DFT results

HfRhSn in Pnma by HSE06 -> average volume per atom 19.0 Å³ per atom